{"compound": "Nb₂S", "space_group": "P4/nmm", "system": "(1 0 0) surface, film 5.0 angstroms in thickness", "method": "PET-MAD-S 1.6 (machine-learned potential)", "surface energy [J/m²]": 2.0}
{"compound": "Ga5AlN3As3", "space_group": "P31m", "system": "(10-10) surface, 5.3 Å film", "method": "r²SCAN", "surface energy [J/m²]": 0.3}
{"compound": "Zn₂VO₄", "space_group": "C2/m", "system": "(1 0 0) surface, film 10.2 angstroms in thickness", "method": "HSE", "remark": "doubtful: it includes the strain energy of another functional's geometry", "surface energy [J/m²]": 0.5}
{"compound": "Pt₃Au₂Cu₄", "space_group": "C2/m", "system": "(1 0 0) surface, film 12.0 angstroms in thickness", "method": "BEEF-vdW", "remark": "doubtful: it includes the strain energy of another functional's geometry", "surface energy [J/m²]": 1.4}